Computed values

r2SCAN+SOC predicts that tetragonal CsClF (space group No. 139) (remark: doubtful) has an orientationally averaged effective hole mass (harmonic average) of 8.189 m0.
r²SCAN gives monoclinic ordered Hg₀.₆Zn₀.₄S (space group No. 8) an orientationally averaged effective hole mass (harmonic average) of 0.226 m0.
BEEF-vdW gives monoclinic Sn₂CaRb₂Se₄ (space group No. 12) (remark: doubtful) an orientationally averaged effective hole mass (harmonic average) of 0.616 m0.
r2SCAN+D4 gives MgCd2Cl6 (space group C2/m) an orientationally averaged effective hole mass (harmonic average) of 1.862 m0.